DFT results

We ran r²SCAN+U on Al$_{3}$MoO$_{6}$ [R3, #146] and found that its G-modulus is 123 GPa and its Young's modulus (Y) is 314 GPa.

When ZnCr$_{4}$TeS$_{7}$ [R3m, #160] is calculated with r2SCAN meta-GGA, the G-modulus is 34 GPa and the Young's modulus (Y) is 88 GPa.

We ran r2SCAN meta-GGA on Mn$_{4}$AlB$_{5}$ [Cmcm, #63] and found that its G-modulus is 152 GPa and its Young's modulus (Y) is 346 GPa.

We ran r2SCAN meta-GGA on ordered Zr$_{1.5}$Ti$_{0.5}$CN [R-3m, #166] and found that its G-modulus is 178 GPa and its Young's modulus (Y) is 431 GPa.

When Cu$_{2}$TiSi$_{4}$O$_{12}$ [C2/m, #12] is calculated with r²SCAN+U+rVV10, the G-modulus is 28 GPa and the Young's modulus (Y) is 72 GPa.

We ran r²SCAN+rVV10 on ReTe$_{3}$ [Im-3, #204] and found that its G-modulus is 45 GPa and its Young's modulus (Y) is 116 GPa.

We ran r2SCAN meta-GGA on Ti$_{2}$CuZnGe$_{2}$ [Pmn2$_{1}$, #31] and found that its G-modulus is 63 GPa and its Young's modulus (Y) is 164 GPa.

We ran DFT (PBEsol) on Zr3Pb2C2 [R-3m] and found that its G-modulus is 70 GPa and its Young's modulus (Y) is 174 GPa.

We ran r²SCAN+rVV10 on LiHg$_{22}$Cd$_{8}$CmS$_{32}$ [P-42m, #111] and found that its G-modulus is 13 GPa and its Young's modulus (Y) is 36 GPa.

When TiCoRuGa [F-43m] is calculated with r2SCAN meta-GGA, the G-modulus is 119 GPa and the Young's modulus (Y) is 303 GPa.

We ran r2SCAN meta-GGA on kagome Fe3Sn2 [R-3m] and found that its G-modulus is 42 GPa and its Young's modulus (Y) is 109 GPa.

We ran r²SCAN+rVV10 on LiTlBa$_{2}$Mg$_{4}$W$_{2}$O$_{8}$(PO$_{4}$)$_{4}$ [C2, #5] and found that its G-modulus is 53 GPa and its Young's modulus (Y) is 132 GPa.

We ran r2SCAN meta-GGA on Nd$_{12}$Pt$_{7}$In [I4/mcm, #140] and found that its G-modulus is 22 GPa and its Young's modulus (Y) is 61 GPa.

We ran r2SCAN meta-GGA on ScHfNb$_{2}$C$_{4}$ [P2/m, #10] and found that its G-modulus is 199 GPa and its Young's modulus (Y) is 476 GPa.

In the lab, Li2O (Fm-3m) shows a Young's modulus of 140 GPa (ceramic). When anticotunnite Li$_{2}$O is calculated with r2SCAN meta-GGA, the G-modulus is 50 GPa and the Young's modulus (Y) is 125 GPa.

When Ca$_{2}$Sb [I4/mmm, #139] is calculated with r2SCAN meta-GGA, the G-modulus is 29 GPa and the Young's modulus (Y) is 70 GPa.

We ran r²SCAN+U+rVV10 on Cr(HF2)3 [R-3] and found that its G-modulus is 8 GPa and its Young's modulus (Y) is 20 GPa.

When Mg$_{16}$Ge$_{16}$AsN$_{31}$ [P1, #1] is calculated with r2SCAN meta-GGA, the G-modulus is 87 GPa and the Young's modulus (Y) is 221 GPa.

We ran r2SCAN meta-GGA on Ta$_{3}$Al$_{2}$C$_{2}$ [R-3m, #166] and found that its G-modulus is 112 GPa and its Young's modulus (Y) is 281 GPa.

We ran r2SCAN meta-GGA on TlAgMgCdSe$_{4}$ [I-4, #82] and found that its G-modulus is 14 GPa and its Young's modulus (Y) is 39 GPa.

When V$_{8}$S$_{7}$ [Pm, #6] is calculated with r2SCAN meta-GGA, the G-modulus is 59 GPa and the Young's modulus (Y) is 145 GPa.

When CaSc$_{2}$Zr$_{10}$C$_{8}$O$_{8}$ [R-3m, #166] is calculated with r2SCAN meta-GGA, the G-modulus is 76 GPa and the Young's modulus (Y) is 186 GPa.

We ran r2SCAN meta-GGA on TiPd$_{4}$Zn$_{3}$ [Im-3m, #229] and found that its G-modulus is 32 GPa and its Young's modulus (Y) is 91 GPa.

When LaTiGe3 [P63/mmc] is calculated with r2SCAN meta-GGA, the G-modulus is 67 GPa and the Young's modulus (Y) is 163 GPa.